1. C at the coincidence interface of Cu(111) with Si-terminated 3C-SiC(111), most stable site, one solute atom per 0.72 nm², matched at 13:9 surface cells, rotated by 13.9°, SiC strained by -1.4% and -1.4%: DFT-r2SCAN (remark: an idealized interface, with no sites tried inside the SiC) shortest C-Si distance from the solute 1.85 Å, C solute charge from Bader analysis -1.45 e, local magnetic moment of the C solute from Hirshfeld analysis 0.00 Bohr magnetons, Voronoi atomic volume of segregated C 8.8 Å3
2. carbon substituted on a Si site at the CSL interface between C54-type TiSi2(001) and Ru(0001), most stable site, one solute atom per 0.79 nm², matched at 1:3 surface cells, rotated by 29.9°, Ru strained by 2% and 1.4%, with a the shortest axis and c the longest: DFT-r2SCAN (remark: an idealized interface, with no sites tried inside the Ru) shortest C-Si distance from the solute 1.91 Å, shortest C-Ti distance from the solute 2.05 Å, shortest C-Ru distance from the solute 2.09 Å, C solute charge from Bader analysis -1.77 e, Voronoi atomic volume of segregated C 12.0 Å3